We ran r²SCAN+rVV10 on a gain peak (mostly the symmetric P-H stretch of PH2 bonded to Si) in the infrared difference spectrum (after less before, reacting groups only, field normal to the surface, 20 cm-1 line width) of the step PH3(g) → PH2* + H* (at an adatom and the nearest rest atom (bare Si and bare Si)) on clean Si(111)-2×2 with adatoms (1.5 nm² surface cell) (remark: not checked against measurements; this method's intensities are noisy on Si and Ge, and weak ones by twofold or more; the product may have lower forms) and found that its IR band strength gained per cell, quoted for a single line with the same peak height is 2.8 km/mol.